Computed values

Within r2SCAN+DMFT at 600 K, MgNiGe2O6 (R3) (double counting: following, bands: r2scan, kelvin: 600) is found to have a relative contribution of one type of magnetic ion to the states at the poorer band edge (DMFT) of 40 %.